First-principles data

We ran DFT (r2SCAN) on NiPd₃Ga₄ [R3, no. 146] and found that its unscreened intraband plasma energy is 4.18 eV, its minimum unscreened plasma energy over polarizations is 4.11 eV, its lowest plasmon excitation energy is 17.40 eV, its solar-weighted absorptance of an optically thick sample is 42 %, its visible transmittance T_vis at a film thickness of 10 nm is 19 % and its width of the hyperbolic region is 0.00 eV.
We ran DFT (r2SCAN) on MgHf2Cu2 [P4/mbm] and found that its unscreened intraband plasma energy is 3.19 eV, its minimum unscreened plasma energy over polarizations is 2.39 eV, its lowest plasmon excitation energy is 15.37 eV, its quasi-static Q_LSPR (−ε1/ε2) at 633 nm is 0.22, its solar-weighted absorptance of an optically thick sample is 40 % and its visible transmittance T_vis at a film thickness of 10 nm is 25 %.
When CaY₄S₆ [Cmcm, no. 63] is calculated with DFT (r2SCAN), the unscreened intraband plasma energy is 2.88 eV, the minimum unscreened plasma energy over polarizations is 0.62 eV, the lowest plasmon excitation energy is 1.75 eV, the spectral width of the transmission window above the plasmon is 1.37 eV, the quasi-static Q_LSPR (−ε1/ε2) at 633 nm is 0.14 and the solar-weighted absorptance of an optically thick sample is 61 %.
We ran DFT (r2SCAN) on Ti₆RuRh₅ [Immm, no. 71] and found that its unscreened intraband plasma energy is 3.41 eV, its minimum unscreened plasma energy over polarizations is 3.28 eV, its lowest plasmon excitation energy is 10.90 eV, its solar-weighted absorptance of an optically thick sample is 43 %, its visible transmittance T_vis at a film thickness of 10 nm is 26 % and its width of the hyperbolic region is 0.00 eV.
When Ru₃RhAl₄ [I4/mmm, no. 139] is calculated with DFT (r2SCAN), the unscreened intraband plasma energy is 6.51 eV, the minimum unscreened plasma energy over polarizations is 6.23 eV, the lowest plasmon excitation energy is 23.24 eV, the quasi-static Q_LSPR (−ε1/ε2) at 633 nm is 0.05, the solar-weighted absorptance of an optically thick sample is 37 % and the visible transmittance T_vis at a film thickness of 10 nm is 50 %.
We ran DFT (r2SCAN) on LaBN [Cmcm] and found that its unscreened intraband plasma energy is 4.33 eV, its minimum unscreened plasma energy over polarizations is 2.54 eV, its lowest plasmon excitation energy is 12.75 eV, its solar-weighted absorptance of an optically thick sample is 56 %, its visible transmittance T_vis at a film thickness of 10 nm is 55 % and its width of the hyperbolic region is 0.55 eV.
When C14 Laves phase LuRe₂ is calculated with DFT (r2SCAN), the unscreened intraband plasma energy is 4.23 eV, the minimum unscreened plasma energy over polarizations is 3.98 eV, the lowest plasmon excitation energy is 20.88 eV, the quasi-static Q_LSPR (−ε1/ε2) at 633 nm is 0.13, the solar-weighted absorptance of an optically thick sample is 37 % and the visible transmittance T_vis at a film thickness of 10 nm is 17 %.
When Nb₂V₅W₄ [P-1, no. 2] is calculated with DFT (r2SCAN), the unscreened intraband plasma energy is 5.56 eV, the minimum unscreened plasma energy over polarizations is 5.11 eV, the lowest plasmon excitation energy is 10.85 eV, the quasi-static Q_LSPR (−ε1/ε2) at 633 nm is 0.05, the solar-weighted absorptance of an optically thick sample is 35 % and the visible transmittance T_vis at a film thickness of 10 nm is 18 %.
We ran DFT (r2SCAN) on Cu3Rh3S8 [R-3m] and found that its unscreened intraband plasma energy is 1.68 eV, its minimum unscreened plasma energy over polarizations is 1.26 eV, its lowest plasmon excitation energy is 21.09 eV, its solar-weighted absorptance of an optically thick sample is 58 %, its visible transmittance T_vis at a film thickness of 10 nm is 35 % and its width of the hyperbolic region is 0.00 eV.
We ran DFT (r2SCAN) on YCu2Si2 [I4/mmm] and found that its unscreened intraband plasma energy is 5.07 eV, its lowest plasmon excitation energy is 16.62 eV, its solar-weighted absorptance of an optically thick sample is 46 %, its visible transmittance T_vis at a film thickness of 10 nm is 28 %, its width of the hyperbolic region is 0.00 eV and its interband ε2 averaged over 800–2500 nm is 19.
When Mg₅In₆Al [Immm, no. 71] is calculated with DFT (r2SCAN), the unscreened intraband plasma energy is 8.34 eV, the minimum unscreened plasma energy over polarizations is 7.76 eV, the lowest plasmon excitation energy is 11.70 eV, the quasi-static Q_LSPR (−ε1/ε2) at 633 nm is 1.5, the solar-weighted absorptance of an optically thick sample is 14 % and the visible transmittance T_vis at a film thickness of 10 nm is 13 %.
When MnPd2Ag [P4/mmm] is calculated with DFT (r2SCAN), the unscreened intraband plasma energy is 5.95 eV, the minimum unscreened plasma energy over polarizations is 5.87 eV, the solar-weighted absorptance of an optically thick sample is 40 %, the visible transmittance T_vis at a film thickness of 10 nm is 18 %, the width of the hyperbolic region is 0.00 eV and the interband ε2 averaged over 800–2500 nm is 9.2.